DFT results

DFT (PBEsol) run on Mn2B (dimanganese boride) (space group Fddd), +2.4% shear strain between [001] and [100] finished: density of states within about 0.4 eV of the Fermi level = 0.972 states/eV per atom, energy relative to the unstrained cell = 2.670 meV/atom, shear stress = 4.191 GPa
HSE06 hybrid DFT run on Ni6Mn3CrNb2 (space group C2/m), on the lattice of Nb2CrMn3Ru6 finished: density of states within about 0.4 eV of the Fermi level = 0.348 states/eV per atom, spin polarisation near the Fermi level = 49.46 %, largest spin moment on one atom = 4.163 μB
DFT (PBEsol) run on ZnAg2O4 (space group Fd-3m), on the lattice of Cu2ZnO4 (remark: doubtful: a missing or small moment may come from starting with too little spin, or none) finished: density of states within about 0.4 eV of the Fermi level = 0.971 states/eV per atom
r2SCAN+D3(BJ) run on Ca3Fe2O5Br2 (space group I4/mmm), -1.5% biaxial strain in the (001) plane finished: density of states within about 0.4 eV of the Fermi level = 0.199 states/eV per atom, spin polarisation near the Fermi level = -47.80 %, energy relative to the unstrained cell = 2.569 meV/atom, mean in-plane stress, positive in tension = -2.241 GPa
OFR2 run on Pt3SeS3Te2 (space group P3m1), P3m1 order with 67% unlike pairs finished: density of states within about 0.4 eV of the Fermi level = 0.279 states/eV per atom
r2SCAN meta-GGA run on RuCoNi2Si8 (space group R-3m), at 3 GPa finished: density of states within about 0.4 eV of the Fermi level = 0.240 states/eV per atom
DFT (PBEsol) run on Cu11Ir (space group P-62m), +1.5% biaxial strain in the (11-20) plane finished: density of states within about 0.4 eV of the Fermi level = 0.434 states/eV per atom, energy relative to the unstrained cell = 3.476 meV/atom, mean in-plane stress, positive in tension = 3.505 GPa
HSE06 hybrid DFT run on tetragonal pentatungsten trisilicide, at 3 GPa finished: density of states within about 0.4 eV of the Fermi level = 0.429 states/eV per atom
optB88-vdW run on Sn2GaIn2Mg (space group Ibam) (remark: doubtful) finished: density of states within about 0.4 eV of the Fermi level = 0.382 states/eV per atom
HSE06 hybrid DFT run on TaNb (space group P4/mmm) finished: density of states within about 0.4 eV of the Fermi level = 1.163 states/eV per atom
DFT (PBEsol) run on Al8Cu2W (space group C2/m) finished: density of states within about 0.4 eV of the Fermi level = 0.326 states/eV per atom
HSEsol run on Ta3NbW2C3 (space group P3m1), P3m1 order with 0% unlike pairs finished: density of states within about 0.4 eV of the Fermi level = 0.285 states/eV per atom
revTPSS run on Nb10Si6C (space group P-31m) finished: density of states within about 0.4 eV of the Fermi level = 0.473 states/eV per atom
HSE06 hybrid DFT run on Hf6Co4Si3Ge3 (space group Amm2) finished: density of states within about 0.4 eV of the Fermi level = 0.503 states/eV per atom
r2SCAN meta-GGA run on Cd3Sn3Se5Te (space group C2/m) finished: density of states within about 0.4 eV of the Fermi level = 0.168 states/eV per atom
DFT (PBEsol) run on FeTa (space group Pm-3m), spins parallel finished: density of states within about 0.4 eV of the Fermi level = 0.826 states/eV per atom, spin polarisation near the Fermi level = 58.68 %, largest spin moment on one atom = 1.093 μB